Calculated properties

compound & symmetry & functional & formation energy per atom [eV/atom] \\
\hline
NiPdFe$_{3}$Mn & Pm & PBEsol & 0.11 \\